{"compound": "zincblende gallium monophosphide", "system": "Ti_Ga, spin state with total moment 0 μB for defect charge +1 and 1 μB for defect charge 0", "method": "r2SCAN", "remark": "such values missed their lab check", "PL band width W(0 K) for electron capture by the +1 state [eV]": 0.14, "emission FWHM at 0 K for hole capture in charge state 0 [eV]": 0.14}
{"compound": "amorphous indium-gallium oxide (1:2 In:Ga)", "system": "O atom (bonded to 1 In and 2 Ga; 3.42 Å from the defect) at interstitial H (charge -1; as a hydroxyl; nearest metals Ga at 2.4 Å, In at 2.8 Å, Ga at 2.9 Å, Ga at 3.1 Å and Ga at 3.4 Å)", "method": "HSE06 on r²SCAN geometries", "remark": "such values missed their lab check; a learned potential made the glass; metals trap two of the electrons, and in HSE06 such forms are almost never as stable as charge +1", "¹⁷O NMR quadrupolar coupling parameter C_Q [MHz]": 5.92}